Computed values

PBEsol gives an As_{Se} center in SeTeZn₂ [P-4m2] (1 in 8) an a of 4.133 Å, a c of 5.846 Å, an avg. dopant–NN distance (4 neighbors) of 2.396 Å and a ΔV_atom/V_atom of -0.371 %. PBE+D3(BJ) predicts that a sheet of GeS₄Sn [P2/m] (3 layers) has a mean NN distance of 2.462 Å, a thickness t measured between outermost atomic centres of 14.52 Å and an average interlayer distance d of 5.800 Å. PET-OMat-S (machine-learned potential) gives a neutral V_{Se} center (site 3 of 3) in Mo₄S₅Se₃ [P3m1] (36-atom cell, from the pure elements) (remark: doubtful: it includes the strain energy of another functional's geometry) a ΔE_f of 2.4 eV. RPBE+D3 predicts that the elemental silver (311) surface (12.5 Å film) (remark: doubtful: it includes the strain energy of another functional's geometry) has a γ_surf of 1.4 J m-2. When Ag (Fm-3m) is measured, the mean surface energy is 1.14 J/m². PBEsol predicts that a sheet of chromium dibromide [C2/m] (4 layers) (remark: not the ground state) has a net spin moment of 1.3 μ_B/atom. LDA gives a Bi_{Si} center (site 3 of 4) in silicon dioxide [P1] (25% Bi) a theoretical widest gap in the density of states around E_F of 3.953 eV and a theoretical HOMO-LUMO gap of 0.210 eV. Measurements on undoped SiO2 (amorphous, fused silica) find a band gap of 8.9 eV. rSCAN predicts that a Hf_{Ti} center in NiSi₂Ti [Pmn2₁] (25% Hf) has a density of states within about 0.4 eV of the Fermi energy of 0.347 states/eV per atom. LDA predicts that a sheet of arsenic(III) selenide [P2₁/c] (1 layer) (remark: doubtful: it includes the strain energy of another functional's geometry) has an E_f of 0.0 eV atom⁻¹. HSE06@PBE gives GeO₆Si₂ [C222] a theoretical energy gap of 6.4 eV. PBE gives a (100) film of Au₂CuPt₃ (about 9 Å thick (on the ordered crystal's own axes), with Ni for the outermost Au) (remark: doubtful) a density of states within about 0.2 eV of the Fermi energy of 1.106 states/eV per atom. PBE+D3(BJ) gives HfNbS₄ [P2/m] an E_f of -1.4 eV atom⁻¹. LDA predicts that the O₄SiSn (100) surface [P-42₁m] (9.1 Å film) has a theoretical energy gap of 2.0 eV.